Calculated properties

Formula	Symmetry	System	Method	Remark	Result
Bi2Cd2Ba3Sb2	No. 12	-	r2SCAN+rVV10	-	K0 34 GPa
Sc2O2S	P-3m1	-	DFT (r2SCAN)	without LO-TO splitting	maximum zone-center phonon frequency (no LO-TO splitting) 522 cm^-1
AgPt3Ba8	No. 166	-	rev-vdW-DF2	-	calculated density 5.53 g/cm3; decomposition energy ΔEd (compound minus competing phases) 21 meV per atom; density of states at the Fermi energy 0.77 per eV per atom
ThAsS	No. 129	element: As	r2SCAN with spin-orbit coupling	-	electric field gradient Vzz at the As site -20.68 10²¹ V/m²; asymmetry parameter of the electric field gradient at the arsenic site 0.00; ⁷⁵As quadrupole coupling constant 155.5 MHz; ⁷⁵As NQR frequency 77.8 MHz
ordered Mg0.8Cd0.2Se	No. 160	-	Boltzmann equation in the hybrid HSE06	-	off-diagonal share of the lattice thermal conductivity at 300 K in an HSE06 BTE calculation 1.15 %; lattice thermal conductivity anisotropy ratio κ_max/κ_min at 300 K (BTE, HSE06) 2.22; phonon thermal conductivity κph in the direction where it is lowest, from the Boltzmann equation with HSE06 at 300 K 5.39 W m⁻¹ K⁻¹; mode-averaged relative phonon linewidth ⟨Γ/ω⟩ (HSE06 + BTE, 300 K) 1.01 %; average lattice thermal conductivity at 300 K (HSE06) 9.8 W m⁻¹ K⁻¹
Ag2NiF6	P42/mnm	-	DFT (r2SCAN)	-	calculated density 5.39 g/cm3; decomposition energy ΔEd (compound minus competing phases) 26 meV per atom; energy of cohesion 3.35 eV/atom
SnBa3O5	No. 140	-	DFT (r2SCAN)	-	K0 68 GPa
Ga4GeSb2Te	No. 121	temperature: 300, grain: 2	Boltzmann equation in the hybrid HSE06	-	average lattice thermal conductivity at 300 K from the Boltzmann transport equation (HSE06) 13.02 W m⁻¹ K⁻¹; phonon thermal conductivity κph in the direction where it is lowest, from the Boltzmann equation with HSE06 at 300 K 12.04 W m⁻¹ K⁻¹; lattice thermal conductivity anisotropy ratio κ_max/κ_min at 300 K (BTE, HSE06) 1.12; mode-averaged relative phonon linewidth ⟨Γ/ω⟩ (HSE06 + BTE, 300 K) 0.73 %; off-diagonal share of the lattice thermal conductivity at 300 K in an HSE06 BTE calculation 0.70 %; κl,avg (grain size 2 nm, 300 K, BTE/HSE06) 0.671 W m⁻¹ K⁻¹
NiNb4Ge	No. 97	-	DFT (r2SCAN)	-	K0 197 GPa
MgI2O6	No. 4	-	Meep, on r2SCAN+U with the gap of HSE06	-	WGP extinction ratio at 193 nm 31.0 dB; WGP transmittance at 193 nm 28 %
Cu3IrMg2 (10-11)	No. 166	-	DFT (r2SCAN)	-	E_vac − EF 3.57 eV
VCsTeO6 (100)	No. 74	-	DFT (r2SCAN)	-	specific surface energy 0.64 J/m^2
Sn2Te3	No. 62	-	DFT (r2SCAN)	-	heat of formation -0.18 eV/atom
In2Bi2Se5	No. 156	-	hybrid DFT (HSE06)	-	calculated direct band gap 0.80 eV
TaMg2N3	No. 36	-	DFT (r2SCAN)	-	max. principal κL (300 K, BTE, r2SCAN) 37.55 W m⁻¹ K⁻¹
Hg2ZnS3	Cmc21	temperature: 300, bands: hse06, carriers: electrons, doping: 18	AMSET without the carriers' screening of phonons (r2SCAN's bands fitted to HSE06's, without spin-orbit coupling)	-	μe (AMSET, 300 K) 310 cm²/(V s); AMSET-calculated n-type mobility at 300 K along the axis with the second-highest mobility 319 cm²/(V s); fraction of electron scattering due to polar phonons in the pure crystal at 300 K 96 %; Fröhlich scattering rate for electrons in the pristine material at 300 K 43.0 per ps; AMSET-calculated drift mobility μn at an electron density of 10¹⁸ cm⁻³ and 300 K 245 cm²/(V s); AMSET electrical conductivity at 300 K and an electron concentration of 10¹⁸ cm⁻³ 39 S/cm